Crystal & Symmetry & Method & Formation enthalpy [eV atom⁻¹] \\
\hline
SrCaThPo₄ & P2/m, monoclinic & DFT-r2SCAN & -1.43 \\
Hf4MnSb2 & I4/mcm & DFT-r2SCAN & -0.47 \\